| Formula | Symmetry | System | Method | Remark | Result |
|---|---|---|---|---|---|
| MgZn3Se4 | P-43m | interstitial Ta, an ordered alloy | r2SCAN with HSE06 band edges | a lower state may be missing; spin-orbit coupling matters here, and is left out; less sure for a partly filled d or f shell; an unsure finite-size correction; the host's gap may be too narrow | (3+/2+) charge transition level above the VBM 0.54 eV; (3+/2+) charge transition level below the CBM 2.10 eV |
| the reaction Me-amd* + HI* → HMe-amd* + I* on Cu(111) | - | HMe-amd: N,N'-dimethylacetamidine, Me-amd: N,N'-dimethylacetamidinate | r2SCAN+rVV10//rev-vdW-DF2 | the same calculation in rev-vdW-DF2 missed its lab check; no saddle, as the path falls straight to the products; the top lies below the separated reactants or products | ΔE$_{max}$ of the proposed path vs. separately adsorbed reactants -0.01 eV |
| α-cristobalite SiO$_{2}$(101) with 4.9 F atoms per nm² | - | ligand transfer F* + Al(C2H5)3 → C2H5* + AlF(C2H5)2, which hands C2H5 to a top Si atom (originally bonded to 3 O and 1 F), surface unit cell of 1.63 nm² | rev-vdW-DF2//r2SCAN+rVV10 | not checked against measurements | adsorption energy before reaction (negative if bound) -0.54 eV; ΔE (separated reactants → separated products) -0.91 eV; energy of reaction from the isolated reactants to the adsorbed products, without desorption -1.27 eV; desorption energy of the product molecule 0.36 eV |
| interstitial hydrogen in amorphous indium tungsten oxide (In:W = 5:1) | - | structure 1, 165 atoms per cell, E$_{F}$ = E$_{C}$, μ = ½E(H$_{2}$) | DFT (r2SCAN) | a learned potential made the glass; not checked against measurements | ΔE$_{f}$ of the most stable configuration among the sites, q = +1 -1.14 eV; lowest formation energy over sites at charge -1, considering only hydride configurations at -1 0.56 eV |
| clean Rh(111) surface | - | band of the up-and-down vibration of H bonded to three Rh (one mode per cell) at the reacting site before the step Cl* + H* → HCl (earlier: HCl dissociates at a bond to H), 1.0 nm² supercell | rev-vdW-DF2 | not checked against measurements | per-cell infrared absorption intensity for light polarized normal to the surface 0.1 km/mol |
| ZB InP | - | ($\mathrm{V_{P}}$ + $\mathrm{C_{P}}$) complex, charge +2, atom: In with 1 C at 2.17 Å, 2 P at 2.55 Å and 1 In at 3.38 Å, 2.2 Å from the defect | PBEsol ΔSCF on r2SCAN geometries | such values missed their lab check, which had only other elements; one k-point can split like atoms by about 0.3 eV | In 3d core-electron binding energy shift (ΔCEBE) relative to the pristine lattice 0.68 eV |
| wurtzite-type Al$_{0.86}$B$_{0.14}$N(0001) capacitor with N-terminated VN(111) electrodes at zero bias | - | t = 8 cation layers, cation-ordered alloy (minority species in zigzag chains), VN (B1) strained to lattice-match the film, monodomain state | spin-polarized r2SCAN+rVV10 on geometries relaxed without spin | the same calculation in r2SCAN+rVV10 missed its lab check; an electrode reconstructed; an interface reacted; sensitive to spin; includes any change in the interface's bonding | change in electron barrier height on polarisation reversal (pointing away from the electrode minus towards it) 0.25 eV |
| 4H-SiC | - | vanadium at the silicon position complexed with a carbon-on-silicon antisite, 4H polytype, charge +1, Cs symmetry, local vibrational mode: the 4th highest of 6 found about its light atoms, mostly of atoms other than the defect's C, in a phonon gap | DFT (r2SCAN) | its lab check passed, but had no case like this; the defect has a further local mode, which wasn't calculated | harm. freq. 690 cm^-1; wavenumber ν̃ in the harmonic approximation (C-13 replacing one C-12 atom 1.67 Å away from the defect's C) 680 cm^-1 |
| amorphous In-Zn oxide (In:Zn = 2:1) | - | In atom (bonded to 6 O; 3.70 Å from the defect) at an O vacancy (charge +2; the missing O was bonded to 3 In; nearest metals In at 2.3 Å, In at 2.3 Å, In at 2.4 Å, Zn at 3.1 Å and In at 3.6 Å) | DFT (r2SCAN) | not checked against measurements; a learned potential made the glass; without the cell's charged background, about 0.2 eV higher per unit of positive charge; with the core hole its sign may differ | In 1s binding energy shift in the initial-state approximation, relative to the In mean in the pristine film 0.21 eV; initial-state In 1s core-level binding energy shift relative to the same atom in the defect-free structure 0.10 eV |
| the reaction H2O2* → OOH* + H* on Ir(111) precovered with 7.8 CO per nm² | - | 1.03 nm² cell | harmonic transition-state theory on rev-vdW-DF2 | this method missed its lab check on clean surfaces' barriers; the layer rearranges into a higher form than its reference, and a lower one may exist; any barrier to entering the layer is left out | log10 of the reactive sticking coefficient at 300 °C, neglecting site blocking by the layer -3.6 |
| 6-cation-layer CeO$_{2}$(100) slab (fluorite, Fm-3m) in vacuum | - | exchange of one O for 2 F on both faces, 1 per face per 29 Å² cell | one-shot HSE06 on r2SCAN+rVV10 orbitals and geometries | not checked against measurements; the k-mesh can miss a band edge | ionisation potential averaged over the two faces 8.48 eV |
| gas-phase protolysis MoH2Cp2 + H2O2 → MoH(OOH)Cp2 + H2 | - | - | transition-state theory with Eckart tunneling on r2SCAN-D4//ωB97X-D3(BJ) | the same calculation in ωB97M-V missed its lab check on rates | log10 of the bimolecular rate constant in cm³/(molecule·s) at 100 °C (high-pressure limit) -37.1; log10 of the bimolecular rate constant in cm³/(molecule·s) at 200 °C (high-pressure limit) -32.2; log10 of the bimolecular rate constant in cm³/(molecule·s) at 300 °C (high-pressure limit) -28.9; log10 of the bimolecular rate constant in cm³/(molecule·s) at 400 °C (high-pressure limit) -26.5 |
| GaSb-I | - | $\mathrm{Sb_{Ga}}$ defect, charge state +2 | DFT (r2SCAN) | such values missed their lab check, which had only other elements; one k-point can split like atoms by about 0.3 eV | Sb 3d binding energy shift relative to defect-free bulk in the initial-state approximation (single atom 0.0 Å from the defect centre) 1.72 eV; initial-state contribution to the Sb 3d XPS binding-energy shift from the pristine crystal, averaged over 4 atoms 2.8 Å from the defect centre 0.90 eV; initial-state contribution to the Ga 2p XPS binding-energy shift from the pristine crystal, averaged over 11 atoms 4.4 Å from the defect centre 0.43 eV |
| β-Si$_{3}$N$_{4}$ | - | ($\mathrm{V_{N}}$ + $\mathrm{C_{N}}$) complex, first N site 3-coordinate by Si, mean 1.73 Å, second N site 3-coordinate by Si, mean 1.74 Å, spin-only moments 0 μB (charge +2) and 1 μB (charge +1), charge +1 in a higher-lying local minimum | HISS | one charge is never the lowest (negative U); such values missed their lab check | PL band width W(0 K) for electron capture by the +2 state 0.63 eV |
| Se-site-doped 2H-MoSe$_{2}$ (P63/mmc) with an atomic ratio Sb/(Se + Sb) of 1% (3.2×10²⁰ cm⁻³) | - | periodically doped bulk layered solid, neutral dopants, cell held at the pristine r2SCAN+rVV10 size and shape, no spin-orbit interaction | r2SCAN on r2SCAN+rVV10 geometries | the same calculation in HSE06 missed its lab check | computed band-gap change ΔE$_{g}$ for jellium hole doping of the pure host to the same carrier concentration 0.004 eV; optical effective mass of the undoped host with the same number of holes in a jellium background 0.963 m₀; ħω_p (unscreened, undoped host with jellium background, equal hole density) 0.680 eV |
| a-InGaZnO (In:Ga:Zn = 3:2:1) | - | O atom (bonded to 2 In and 2 Zn; to 3 In and 2 Zn without the defect; 2.54 Å from the defect) at an O vacancy holding one H (charge +1; as H on metal; the missing O was bonded to 1 In, 1 Ga and 1 Zn; nearest metals Ga at 1.8 Å, Zn at 1.9 Å, In at 2.3 Å, Ga at 3.2 Å and Ga at 3.5 Å) | HSE06 on r2SCAN geometries | such values missed their lab check; a learned potential made the glass | C_Q (e²qQ/h) of ¹⁷O -1.68 MHz |